When orthorhombic Na₂PdTe₂ (Immm, orthorhombic) is calculated with HSE, the calculated band gap is 0.32 eV. When orthorhombic ScAuGa (Pnma, orthorhombic) is calculated with r²SCAN, the calculated band gap is 0.00 eV. We ran r²SCANh on orthorhombic Ra₂ZrTiO₆ (Pmm2, orthorhombic) and found that its calculated band gap is 3.67 eV. We ran HSE on orthorhombic TlHgBr₃ (Pnma, orthorhombic) and found that its calculated band gap is 2.02 eV. When Na3ScThO5 (Cm) is calculated with HSE, the calculated band gap is 5.67 eV. When triclinic Cs₂PtAu₂(CN)₄ (P-1, triclinic) is calculated with r²SCANh, the calculated band gap is 2.72 eV. We ran HSE on orthorhombic TlGaO₂ (Cmce, orthorhombic) and found that its calculated band gap is 3.24 eV. When C-type AlP₃O₉ is calculated with DD-r²SCANH, the calculated band gap is 10.57 eV. When orthorhombic BiSbSe3 (Pnma) is calculated with HSE, the calculated band gap is 1.32 eV. We ran r²SCAN+U+rVV10 on cubic MnInCl₃ (Pm-3m, cubic) and found that its calculated band gap is 3.80 eV. We ran r²SCAN on monoclinic Li₄Fe₆O₁₁ (P2₁, monoclinic) and found that its calculated band gap is 1.60 eV. When CsTaB2O6 (Pmn21) is calculated with HSE, the calculated band gap is 5.05 eV. When rhombohedral CaLu₂O₄ (R3m, rhombohedral) is calculated with HSE, the calculated band gap is 5.36 eV. When tetragonal K₃InBr₄ (I4/mmm, tetragonal) is calculated with an optimally tuned hybrid with spin-orbit coupling, the calculated band gap is 4.04 eV. We ran HSE on monoclinic TlLaHf₂S₆ (P2₁/m, monoclinic) and found that its calculated band gap is 1.32 eV. When Na2Pd4As2Cl (R-3m) is calculated with r²SCAN, the calculated band gap is 0.00 eV.